TaTmSr₂O₆ (P2₁/c), (101̄) surface plane / DFT-r2SCAN / surface formation energy: 1.34 J m⁻²
RuSr₄O₆ (R3̄c), (101̄1) surface plane / DFT-r2SCAN / surface formation energy: 1.14 J m⁻²
Ni2Ga (P63/mmc), (11-20) surface, no spin / DFT-r2SCAN / surface formation energy: 1.82 J m⁻²
Co₉Lu₂Ca (R3̄m), (011̄2) surface plane / DFT-r2SCAN / surface formation energy: 1.84 J m⁻²
Nb₂ThCaO₈ (C2), (021) surface plane / DFT-r2SCAN / surface formation energy: 1.14 J m⁻²
LiErS2 (R-3m), (0001) surface / DFT-r2SCAN / surface formation energy: 0.39 J m⁻²
TcNi7 (Fm-3m), (331) surface / DFT-r2SCAN / surface formation energy: 2.43 J m⁻²
CuY₄S₃ (Cmmm), (010) surface plane / DFT-r2SCAN / surface formation energy: 0.80 J m⁻²
MgNi4O8 (R-3m), (11-26) surface / r2SCAN+U / surface formation energy: 1.46 J m⁻²
rock-salt manganese(II) oxide, (100) surface plane / r2SCAN+U / surface formation energy: 0.80 J m⁻²
Al₂Zn (P3̄m1), (011̄2) surface plane / DFT-r2SCAN / surface formation energy: 0.90 J m⁻²
InZnAsTe (Pmm2), (112) surface plane / DFT-r2SCAN / surface formation energy: 0.44 J m⁻²
Bi₂ZnSr (Cmcm), (112) surface plane / r2SCAN+rVV10 / surface formation energy: 0.41 J m⁻²
Ta₂CaLiO₆F (Imma), (211) surface plane / DFT-r2SCAN / surface formation energy: 1.23 J m⁻²
Al₂Ti₃ (I4/mmm), (105) surface plane / DFT-r2SCAN / surface formation energy: 1.76 J m⁻²
BiHgLi₂ (F4̄3m), (311) surface plane / r2SCAN+rVV10 (remark: perhaps lowered by a distortion) / surface formation energy: 0.06 J m⁻²
GaAg₂BSe₄ (I4̄), (110) surface plane / r2SCAN+rVV10 / surface formation energy: 0.71 J m⁻²
BeMo (Cmcm), (150) surface plane / DFT-r2SCAN / surface formation energy: 3.50 J m⁻²
Zr6Pb2O (P4/mnc), (100) surface / DFT-r2SCAN / surface formation energy: 1.41 J m⁻²
BeHgS₂ (I4̄2d), (114) surface plane / DFT-r2SCAN / surface formation energy: 0.54 J m⁻²
ZrMgN₂ (P3m1), (101̄3) surface plane / DFT-r2SCAN (remark: may be polar) / surface formation energy: 1.78 J m⁻²
In₂SrSe₄ (Fddd), (131) surface plane / DFT-r2SCAN / surface formation energy: 0.42 J m⁻²
elpasolite InKRb₂F₆, (110) surface plane / DFT-r2SCAN (remark: perhaps lowered by a distortion) / surface formation energy: 0.32 J m⁻²
Al₂Zn₂Ti₃ (Cmmm), (061) surface plane / DFT-r2SCAN / surface formation energy: 1.68 J m⁻²